Simulation summary

Hf3N2 in R3m / r²SCAN / lattice parameter along the a axis 3.185 Å / length of lattice vector c 23.74 Å / mass density 13.46 g/cm³ / mean nearest-neighbour distance 2.248 Å
Pt-Pd compound Pt3Pd in I4/mmm, No. 139, +3% (001) biaxial strain / r²SCAN / lattice parameter along the a axis 4.057 Å / length of lattice vector c 7.462 Å / mass density 18.71 g/cm³ / mean nearest-neighbour distance 2.756 Å / smallest first-neighbour distance of palladium 2.756 Å / largest Pd–ligand distance in the first coordination shell 2.868 Å